Calculations on scolecite (CaAl₂Si₃O₁₀·3H₂O) with r²SCAN yield an average Ca Bader charge of 1.69 e, an average Al Bader charge of 2.58 e, an average H Bader charge of 0.63 e, an average Si Bader charge of 3.34 e and an average O Bader charge of -1.59 e.
With r²SCAN, we obtain for AgTa₃O₈ (No. 72) an average Ag Bader charge of 0.74 e, an average Ta Bader charge of 3.06 e and an average O Bader charge of -1.24 e.
With r²SCAN, we obtain for Hf₂PtGa₂ (No. 127) an average Hf Bader charge of 1.50 e, an average Pt Bader charge of -1.72 e and an average Ga Bader charge of -0.63 e.
With r2SCAN+rVV10, we obtain for YAgTe₂ (No. 113) an average Ag Bader charge of 0.12 e, an average Y Bader charge of 1.86 e and an average Te Bader charge of -0.99 e.
Calculations on YRu₂B₂ (No. 70) with r²SCAN yield an average Y Bader charge of 1.80 e, an average Ru Bader charge of -0.53 e and an average B Bader charge of -0.38 e.
With r2SCAN+rVV10, we obtain for NaBa₃TaS₆ (No. 167) an average Na Bader charge of 0.86 e, an average Ba Bader charge of 1.49 e, an average Ta Bader charge of 2.27 e and an average S Bader charge of -1.27 e.
Calculations on Mn₂CrAl (No. 123) with r²SCAN yield an average Mn Bader charge of -0.23 e, an average Cr Bader charge of 0.17 e and an average Al Bader charge of 0.29 e.
Calculations on ZrRhGa₅ (No. 123) with r²SCAN yield an average Zr Bader charge of 1.35 e, an average Rh Bader charge of -1.05 e and an average Ga Bader charge of -0.06 e.
With r²SCAN, we obtain for BaFe₄Sb₁₂ (No. 204) an average Ba Bader charge of 1.20 e, an average Fe Bader charge of 0.02 e and an average Sb Bader charge of -0.11 e.
Calculations on Cs₆ZnCoO₅ (No. 8) with r2SCAN+U+rVV10 yield an average Cs Bader charge of 0.78 e, an average Zn Bader charge of 1.06 e, an average Co Bader charge of 1.04 e and an average O Bader charge of -1.35 e.
With r2SCAN+rVV10, we obtain for NaAuPo (No. 62) an average Na Bader charge of 0.83 e, an average Au Bader charge of -0.43 e and an average Po Bader charge of -0.40 e.
With r2SCAN+rVV10, we obtain for CH2ClHgN5 (P21/c) an average Hg Bader charge of 1.04 e, an average C Bader charge of 1.68 e, an average N Bader charge of -0.61 e, an average H Bader charge of 0.49 e and an average Cl Bader charge of -0.66 e.
With r²SCAN, we obtain for Li₂SrSnS₄ (No. 121) an average Li Bader charge of 0.89 e, an average Sr Bader charge of 1.59 e, an average Sn Bader charge of 1.61 e and an average S Bader charge of -1.25 e.
Calculations on K₂MoBr₄Cl₂ (No. 12) with r2SCAN+U+rVV10 yield an average K Bader charge of 0.87 e, an average Mo Bader charge of 1.82 e, an average Br Bader charge of -0.59 e and an average Cl Bader charge of -0.62 e.
Calculations on CoTiI₆ (No. 12) with r2SCAN+U+rVV10 yield an average Co Bader charge of 0.90 e, an average Ti Bader charge of 1.76 e and an average I Bader charge of -0.44 e.
With r²SCAN, we obtain for Ta₆S (No. 2) an average Ta Bader charge of 0.27 e and an average S Bader charge of -1.65 e.